According to G0W0 with spin-orbit coupling, the strontium lanthanum selenide SrLa2Se4 in I-42d has a calculated electronic band gap of 3.06 eV.